At the r2SCAN level, GaAlO3 (Pm-3m) shows a Poisson's ratio (Hill average) of 0.329, a longitudinal speed of sound in a polycrystal of 7.626 km/s, a transverse speed of sound in a polycrystal of 3.852 km/s and an elastic Debye temperature of 606.6 K.
At the PET-MAD-S 1.6 (machine-learned potential) level, nitratine (sodium nitrate) (R-3c) (-2% biaxial strain in the (0001) plane) shows an energy relative to the unstrained cell of 2.313 meV/atom and a mean in-plane stress, positive in tension of -1.574 GPa.
According to PBEsol, Ti6IrCu (Pm-3) has a volume of 15.1 Å³ per atom.
According to Stillinger-Weber (force field), Zn7S5Se2 (R3m) (remark: without LO-TO splitting) has a highest zone-center phonon frequency of 466 cm⁻¹.
According to PBE, KHfPBr2 (P-6m2) has a hole mass (harmonic mean over directions) of 1.206 m_e.
According to PET-OMat-S (machine-learned potential), CaHfNi10 (P6/mmm) has a formation energy of -0.19 eV per atom.
According to PW91, NiCu3Al4 (Pmmm) (+3.6% uniaxial strain along [100], other dimensions held) (remark: doubtful: the k-mesh, or the interpolation on it, may be too coarse) has a density of states within about 0.2 eV of the Fermi level of 0.233 states/eV per atom.
According to PBEsol, Hf2ZrSiO8 (I-4m2) (+1.5% biaxial strain in the (001) plane) has a mean electron effective mass of 0.59 electron masses.
According to PBEsol, bismuth cobaltite (BiCoO3) (P4mm) (at 6 GPa) has a lattice constant a of 3.669 Å, a lattice constant c of 3.963 Å, a density of 9.832 g/cm³ and a mean distance to the nearest neighbour of 1.945 Å.
At the PBEsol level, TiRuIrAl (P4mm) (+2% uniaxial strain along [110]) shows a lowest optical phonon at the zone centre (negative if imaginary) of 136.7 cm⁻¹.
According to r2SCAN, Be3ZnSe4 (P-43m) has a hole mass (harmonic mean over directions) of 0.381 m_e, a shear modulus (Hill average) of 47.06 GPa, a Young's modulus (Hill average) of 117.0 GPa, an elastic constant C11 of 120.2 GPa and an elastic constant C12 of 53.44 GPa.
According to HSE06@PBE, an isolated sheet of WSeTe (+0.5% uniaxial strain along a shortest lattice vector) has a calculated smallest direct gap of 1.862 eV.